Calculated properties

Crystal; Case; Theory; Remark; Energy change on moving the defect from bulk CoSi2 to the boundary (negative if energetically favourable) [eV]
diffusion of the pair of substitutional C and a vacancy on Si sites along the Σ11 (113)[1-10] symmetric tilt grain boundary in fluorite CoSi2; -; PBEsol; not checked against measurements; -2.16
diffusion of the interstitial H along the coincidence interface of Si-terminated CoSi2(111) with bcc Ta(110); 5:8 lattice match, 24.7° rotation, strains of 0.5% and -1.5% in Ta; RPBE; "the same calculation in r2SCAN missed its lab check; an idealized interface; the defect probably lies lower away from the interface"; -0.96